r2SCAN meta-GGA run on ZrTa3Re4 (space group Im-3m), metal: Zn finished: reductive stability limit versus zinc metal = 0.24 V, Zn capacity of the first reduction step = 16 mAh/g
HSE06 hybrid DFT run on BeAl2O4 (space group Pnma) finished: theoretical VBM–CBM gap = 8.3 eV; vs expt.: band gap 9.0 eV (approximate value)